Computed values

According to r²SCAN+SOC, the (100) surface of Y5SbBi4 [Immm] (8.8 Å film) (remark: doubtful: it includes the strain energy of another functional's geometry) has a surface energy of 1.02 J/m².

According to PBEsol, the (001) surface of Ag4 Au4 Pd1 [I4/mmm] (8.0 Å thick film) has a surface energy of 1.28 J/m².

According to vdW-DF-cx, the (111) surface of cubic ZrPt₃ (9.2 Å thick film) (remark: doubtful: it includes the strain energy of another functional's geometry) has a surface energy of 2.34 J/m².

At the r2SCAN level, the (100) surface of Ag3 Au2 [Fdd2] (9.7 Å thick film) (remark: doubtful: the cells may differ in a second way, such as a distortion that only some of them made, so their differences needn't come from the stated change) shows a surface energy of 0.77 J/m².

At the SevenNet-l3i5 (machine-learned potential) level, the (0001) surface of Co4 Fe1 [R3̄m] (12.0 Å thick film) shows a surface energy of 2.47 J/m².

According to SG4, the (110) surface of Al1 Rh2 Sc3 [P4/mmm] (9.1 Å thick film) (remark: doubtful: it includes the strain energy of another functional's geometry) has a surface energy of 1.68 J/m².

At the HSE06 level, the (010) surface of Al1 Ir1 La1 [Pnma] (4.2 Å thick film) (remark: doubtful: it includes the strain energy of another functional's geometry) shows a surface energy of 0.95 J/m².

At the r2SCAN level, the (112̄0) surface of As1 Cd1 In1 S1 [R3m] (12.7 Å thick film) shows a surface energy of 0.49 J/m².

At the LDA level, the (110) surface of Cd1 Po1 [F4̄3m] (9.5 Å thick film) (remark: doubtful: it includes the strain energy of another functional's geometry) shows a surface energy of 0.28 J/m².

According to MACE-MPA-0 (machine-learned potential), the (100) surface of I1 Na1 O3 [Pnma] (9.6 Å thick film) has a surface energy of 0.35 J/m².

At the HSE06 level, the (110) surface of I1 K2 O6 Y1 [Fm3̄m] (5.8 Å thick film) shows a surface energy of 1.13 J/m².

At the r²SCAN+SOC level, the (110) surface of ordered Ba₀.₅Sr₁.₅Zn [P4mm] (11.1 Å thick film) (remark: doubtful: it includes the strain energy of another functional's geometry) shows a surface energy of 0.47 J/m².